- La₂BiAs₃ (Imm2): r2SCAN+rVV10 shortest Bi–As bond length 2.83 Å, shortest La–As bond length 3.05 Å
- SnOF₂ (Pca2₁): r2SCAN+rVV10 shortest Sn–F bond length 1.89 Å, shortest Sn–O bond length 2.07 Å
- SrYAuSi3 (Fmmm): DFT (r2SCAN) shortest Si–Si distance 2.34 Å, shortest Au–Si bond length 2.37 Å, shortest Sr–Si bond length 3.22 Å, shortest Y–Au bond length 3.23 Å
- PuTaO₄ (P2/c): DFT (r2SCAN) shortest Ta–O bond length 1.88 Å, shortest Pu–O bond length 2.38 Å
- Ca2NiRhGe2 (P-4m2): DFT (r2SCAN) shortest Ni–Ge bond length 2.47 Å, shortest Rh–Ge bond length 2.47 Å, shortest Ca–Ni bond length 3.03 Å
- C₄H₁₀N₁₄O₃ (P1̄): r2SCAN+rVV10 shortest H–N bond length 1.02 Å, shortest O–N bond length 1.29 Å, shortest C–N bond length 1.31 Å, shortest N–N distance 1.31 Å
- CHN₅O₂ (P2₁): r2SCAN+rVV10 shortest H–N bond length 1.02 Å, shortest O–N bond length 1.21 Å, shortest N–N distance 1.31 Å, shortest C–N bond length 1.32 Å
- K₃Ce₂HgS₆ (C2/m): r2SCAN+rVV10 shortest Hg–S bond length 2.55 Å, shortest Ce–S bond length 2.73 Å, shortest K–S bond length 3.11 Å
- TiNb₃V₈ (P3m1): DFT (r2SCAN) shortest V–V distance 2.49 Å, shortest Nb–V bond length 2.88 Å, shortest Ti–V bond length 2.90 Å
- Cu₃AsSe₃S (Cm): DFT (r2SCAN) shortest Cu–S bond length 2.25 Å, shortest As–S bond length 2.32 Å, shortest Cu–Se bond length 2.39 Å
- Li4OsO5 (I4/m): DFT (r2SCAN) shortest Os–O bond length 1.90 Å, shortest Li–O bond length 1.99 Å
- Nb₂Ru₆B (Fm3̄m): DFT (r2SCAN) shortest Ru–B bond length 2.06 Å, shortest Nb–Ru bond length 2.79 Å
- BaTa₂F₁₁ (Ibam): DFT (r2SCAN) shortest Ta–F bond length 1.94 Å, shortest Ba–F bond length 2.64 Å
- Nb₄FeC₂ (Cmcm): DFT (r2SCAN) shortest Nb–C bond length 2.18 Å, shortest Nb–Fe bond length 2.50 Å
- Rb₂LiMoF₆ (Fm3̄m): r2SCAN+U shortest Mo–F bond length 2.07 Å, shortest Li–F bond length 2.10 Å, shortest Rb–F bond length 2.95 Å
- SnB₁₂H₁₂ (C2/c): DFT (r2SCAN) shortest B–H bond length 1.19 Å, shortest Sn–H bond length 2.37 Å